Calculated properties

With DFT-r2SCAN, we obtain for CuCe3SiS7 in P6_3, #173 (at T = 300 K) a frequency ω at which the normalized cumulative κL of 100 nm grains reaches 50% of 44 cm⁻¹ and a frequency ω at which the normalized cumulative κL of 100 nm grains reaches 90% of 117 cm⁻¹.